- monoclinic HfO2, Ta interstitial defect (Ta_i), total spin moment of 0 μB in the +3 charge state and 1 μB in the +2 charge state: DD-r2SCAN (remark: the spin is unsure; a lower electronic state was found; the host also self-traps holes; such values missed their lab check) vertical emission energy for radiative hole capture at charge state +2 2.83 eV, E_opt (vertical), hole photoionization to the valence band from charge +3 4.82 eV
- 4H-SiC, F–vacancy defect pair (F_C–V_Si), Si_h–C_k site pair, total magnetization 1 μ_B (q = +2) and 2 μ_B (q = +1): DFT (r2SCAN) (remark: may be a broken-symmetry spin state; such energies were too low in their lab check) vertical optical emission energy, conduction band to defect, charge +2 before capture 2.02 eV, vertical optical ionization energy, electron to the conduction band, initial charge state +1 2.52 eV, vertical emission energy for radiative hole capture at charge state +1 0.09 eV, E_opt (vertical), hole photoionization to the valence band from charge +2 0.59 eV
- β-Si3N4, Si–vacancy defect pair (Si_N–V_N), N sites: CN = 3 to Si, d_avg = 1.73 Å, and CN = 3 to Si, d_avg = 1.74 Å, M = 0 μB (q = 0), 1 μB (q = -1), metastable at q = -1: hybrid DFT (HSE06) (remark: one charge is never the lowest (negative U); such energies were too low in their lab check) vertical optical emission energy, conduction band to defect, charge 0 before capture 1.28 eV, vertical optical ionization energy, electron to the conduction band, initial charge state -1 2.77 eV, vertical emission energy for radiative hole capture at charge state -1 3.00 eV, E_opt (vertical), hole photoionization to the valence band from charge 0 4.49 eV
- Si, substitutional Ni dopant (Ni_Si), total spin moment of 1 μB in the -1 charge state and 2 μB in the -2 charge state: HISS (remark: the spin is unsure; such values missed their lab check) vertical optical emission energy, conduction band to defect, charge -1 before capture 0.15 eV, vertical optical ionization energy, electron to the conduction band, initial charge state -2 0.42 eV, vertical emission energy for radiative hole capture at charge state -2 1.01 eV, E_opt (vertical), hole photoionization to the valence band from charge -1 1.27 eV
- GaN, Si substitutional on N (Si_N), M_tot = 1 μ_B at q = +2, M_tot = 2 μ_B at q = +1, metastable state at q = +2: hybrid DFT (HSE06) (remark: one charge is never the lowest (negative U); the same atoms are lower as another defect; such energies were too low in their lab check) vertical optical emission energy, conduction band to defect, charge +2 before capture 2.25 eV, E_opt (vertical), hole photoionization to the valence band from charge +2 0.96 eV
- low quartz (SiO2), Hg substitutional on Si (Hg_Si), total spin moment of 1 μB in the +1 charge state and 0 μB in the 0 charge state: HISS (remark: it has rearranged away from the named sites; the same atoms are lower as another defect; such values missed their lab check) vertical optical emission energy, conduction band to defect, charge +1 before capture 6.42 eV, vertical optical ionization energy, electron to the conduction band, initial charge state 0 8.83 eV, vertical emission energy for radiative hole capture at charge state 0 0.14 eV, E_opt (vertical), hole photoionization to the valence band from charge +1 2.55 eV
- monoclinic ZrO2, O-site vacancy (V_O), O site in a shell of 3 Zr, mean radius 2.09 Å, charge states +2 and +1 with net moments of 0 μB and 1 μB respectively: HISS (remark: such values missed their lab check) vertical optical emission energy, conduction band to defect, charge +2 before capture 0.65 eV, vertical optical ionization energy, electron to the conduction band, initial charge state +1 3.09 eV
- α-Al2O3 (R-3c), Ru substitutional on Al (Ru_Al), total spin moment of 3 μB in the +2 charge state and 2 μB in the +1 charge state: DFT (r2SCAN) (remark: such energies were too low in their lab check) vertical optical emission energy, conduction band to defect, charge +2 before capture 5.22 eV, vertical optical ionization energy, electron to the conduction band, initial charge state +1 7.07 eV, vertical emission energy for radiative hole capture at charge state +1 0.09 eV, E_opt (vertical), hole photoionization to the valence band from charge +2 1.93 eV